Task: estimate the r2SCAN result for Heusler-type Mn<sub>3</sub>Si (transition: Curie).
Answer: ΔE (magnetically ordered → spin-disordered) 57 meV per spin, fraction of the local moment magnitude retained in the spin-disordered state 101 % and change in pressure from ordered to disordered local moments -0.8 GPa